Calculated properties

With HSE06 on r²SCAN geometries, we obtain for an In atom (bonded to 5 O; 3.34 Å from the defect) at an O vacancy holding one H (charge -1; as H on metal; the missing O was bonded to 3 Ga; nearest metals Ga at 1.6 Å, Ga at 1.7 Å, Ga at 2.1 Å, Ga at 3.4 Å and Ga at 3.5 Å) in amorphous oxide with a metal composition of In:Ga:Zn = 1:4:1 (remark: such values missed their lab check, which had only other elements; a learned potential made the glass; metals trap two of the electrons, and in HSE06 such forms are almost never as stable as charge +1) a ¹¹⁵In quadrupolar coupling constant C_Q of 309 MHz.
With a mean-field microkinetic model on RPBE//rev-vdW-DF2 (worse than guessing on published processes), we obtain for thermal IrSi ALD on IrSi(011) (Si termination, b < a < c) with Ir(CH$_2$CHCH$_2$)$_3$ precursor followed by Si$_3$H$_8$ co-reactant (doses: 10 Pa for 2 s then 100 Pa for 10 s, with 5 s purges) (remark: this model missed its lab check; growth from the precursor alone may be false; the model has no sink for the precursor's carbon, so any that stays limits growth; no growth of IrSi; that may be false, as this functional puts deposition too far uphill) a net Si deposition per ALD cycle at 200 °C of 0.0055 atoms/nm².
Calculations on the ligand transfer O* + SF4 → O-SF3* + F*, which hands F to a top Co atom (originally bonded to 5 O) on (100)-oriented CoO with a clean surface (1.42 nm² slab cell) with HSE06-D3(BJ)//r²SCAN+rVV10 (remark: not checked against measurements; includes a rearrangement of the surface; other bonds change too) yield a ΔE$_{rxn}$ (separated reactants → product, most favourable site found) of -1.18 eV.
With RPBE//rev-vdW-DF2, we obtain for Al(C2H5)3* + RuF5* -> Al(C2H5)3F* + RuF4* on Al/Ru-terminated RuAl (110) (remark: this method puts whole depositions too far uphill; a bond is so stretched that an adsorbate may be little more than its pieces) a surface reaction energy ΔE, each adsorbate in its own cell of -1.04 eV.
Calculations on N$_\text{O}$-Ba$_\text{Hf}$ in baddeleyite-type HfO$_2$ (lowest formation energy configuration for each q) with DFT-HSE06 (remark: the supercell may bias an open shell's anisotropy; not checked against measurements) yield a formation energy change ΔE$_{form}$ at the VBM for defect charge +2 and a -1.5% hydrostatic change in cell volume of 286 meV, a formation energy change ΔE$_{form}$ at the VBM for defect charge +2 and a +1.5% hydrostatic change in cell volume of -308 meV, a strain-induced shift in formation energy under -2% in-plane biaxial strain on (001), q = +2, E$_F$ = E$_{VBM}$ of 487 meV, a strain-induced shift in formation energy under +2% in-plane biaxial strain on (001), q = +2, E$_F$ = E$_{VBM}$ of -685 meV, a strain-induced shift in formation energy for charge state q = +2 with E$_F$ at the valence band maximum, uniaxial stress along [100], ε = -1% of 56 meV and a strain-induced shift in formation energy for charge state q = +2 with E$_F$ at the valence band maximum, uniaxial stress along [100], ε = +1% of -73 meV.
With r²SCAN+rVV10, we obtain for wurtzite GaN alloyed with Ca and Ge at 4.17% and 4.17% of the cation sites, respectively (σ = 0, Ga$_{44}$Ca$_2$Ge$_2$N$_{48}$ SQS (one configuration), lowest path found for P reversal of 48 f.u., no constraint on the path) (remark: not checked against measurements) an energy barrier to polarisation reversal, ΔE$_b$ of 111.3 meV per formula unit.
With DFT-r2SCAN, we obtain for an O atom (bonded to 2 In, 1 Ga and 1 Zn; 3.85 Å from the defect) at an O vacancy holding one H (charge -1; as H on metal; the missing O was bonded to 4 In; nearest metals In at 1.5 Å, In at 2.1 Å, In at 2.2 Å, In at 2.5 Å and Zn at 3.7 Å) in amorphous oxide with a metal composition of In:Ga:Zn = 5:1:6 (remark: such values missed their lab check; a learned potential made the glass; it may ionize in a larger cell; metals trap two of the electrons, and in HSE06 such forms are almost never as stable as charge +1) a ¹⁷O quadrupole coupling constant (C_Q) of -2.82 MHz and an EFG asymmetry parameter η of 0.53.
With LAK on r²SCAN geometries, we obtain for an O atom (bonded to 1 Ga and 3 Zn at 1.91 to 2.12 Å) in amorphous Ga-Zn oxide (Ga:Zn = 1:2) (defect-free, quenched sample 7) (remark: such values missed their lab check; a learned potential made the glass) a ¹⁷O quadrupole coupling constant (C_Q) of -3.37 MHz.
Calculations on a bilayer of GaSe-type GaInS2 (S-In-Ga-S from the bottom) on GaSe in AbbA BaaB stacking (stacking sequence read from the bottom up, capital letters denote anions, lattice-matched by strain) with rev-vdW-DF2 (remark: not checked against measurements) yield a VBM energy with the top-side vacuum level set to zero of -5.675 eV and a CBM vs. vacuum (top surface) of -4.613 eV.
Calculations on SiCl$_2$OCH(CH$_3$)$_2$* → SiClOCH(CH$_3$)$_2$* + Cl* on the Si/Ti-terminated C54-TiSi$_2$(131) surface (lattice parameters a < b < c) with r²SCAN+rVV10//rev-vdW-DF2 (remark: the same calculation in rev-vdW-DF2 missed its lab check) yield a reaction barrier measured from the adsorbed reactant of 0.03 eV.
With PBEsol on HSE06 geometries, we obtain for F$_\text{i}$-Mo$_\text{In}$ in bixbyite In$_2$O$_3$ (space group Ia-3, No. 206) (charge 0, spin 1, on the In site with 6 O at a mean 2.19 Å, about C1 symmetry, nucleus: In with 6 O at 2.11 to 2.21 Å, 3.41 Å from the atom with the most spin) a C$_Q$(¹¹⁵In) of 181 MHz and a spin-up minus spin-down electron count in the atom's Voronoi cell of 0.010 electrons.
With DFT-r2SCAN, we obtain for a Zn atom (bonded to 4 O; 2.88 Å from the defect) at an O vacancy holding two H (charge +2; as one H on metal and a hydroxyl; the missing O was bonded to 2 In and 2 Zn; nearest metals Zn at 1.9 Å, Zn at 1.9 Å, In at 2.6 Å, In at 2.9 Å and Zn at 3.3 Å) in a-In-Zn-O (cation ratio In:Zn = 1:5) (remark: such values missed their lab check; a learned potential made the glass) a ⁶⁷Zn quadrupole coupling constant (C_Q) of 23.6 MHz and an EFG asymmetry parameter η of 0.85.